Computed values

Within rev-vdW-DF2//r²SCAN+rVV10, initially adsorbate-free hexagonal La$_2$O$_3$(0001) bearing 5.8 adsorbed HBr per nm² (1.20 nm² surface cell) (remark: a rebuilt layer, which a real surface needn't reach) is found to have a shift of the vacuum level from the unmodified surface (against the potential deep in the slab) of 1.44 eV. initially bare monoclinic HfO2(-111), after adsorbing 5.3 HF per nm² (1.31 nm² cell) was studied in r²SCAN+rVV10 (remark: a rebuilt layer, which a real surface needn't reach), where its shift of the vacuum level from the unmodified surface (against the potential deep in the slab) equals 0.06 eV. H-capped 4H-SiC(000$\bar{1}$) with 9.2 H per nm² swapped for I (one H on every top C before exchange) (0.98 nm² surface cell) was studied in HSE06//r²SCAN+rVV10 (remark: on the hexagonally stacked one of this polytype's two terraces; r2SCAN+rVV10 missed its lab check on level shifts; this coverage is unstable against its neighbours, or a lower structure was missed), where its shift of the vacuum level from the unmodified surface (against the potential deep in the slab) equals 1.18 eV. Within RPBE//r²SCAN+rVV10, Ge(100)-(2×1), with one H on each dimer atom, after replacing 6.3 H per nm² by Cl (1.28 nm² cell) (remark: r2SCAN+rVV10 missed its lab check on level shifts) is found to have a shift of the vacuum level from the unmodified surface (against the potential deep in the slab) of 1.49 eV. Within rev-vdW-DF2//r²SCAN+rVV10, tetragonal SrTiO$_3$(001) with SrO termination, initially bare, after uptake of 9.9 HBr/nm² (1.21 nm² surface cell) (remark: a lower structure may exist; a rebuilt layer, which a real surface needn't reach) is found to have a shift of the vacuum level from the unmodified surface (against the potential deep in the slab) of 4.21 eV. initially adsorbate-free monoclinic ZrO$_2$(001) (restructured, HBr uptake of 5.6 molecules nm⁻²) (1.07 nm² surface cell) was studied in rev-vdW-DF2//r²SCAN+rVV10 (remark: a rebuilt layer, which a real surface needn't reach), where its shift of the vacuum level from the unmodified surface (against the potential deep in the slab) equals 0.25 eV. Within r²SCAN+rVV10, amorphous Si2N2O with 1.7 NH2, 3.4 OH and 3.4 NH per nm², after replacing 3.4 OH per nm² by Br (1.18 nm² cell) (remark: one patch of a glass that a learned potential made; the starting surface has a lower form) is found to have a shift of the vacuum level from the unmodified surface (against the potential deep in the slab) of 0.26 eV.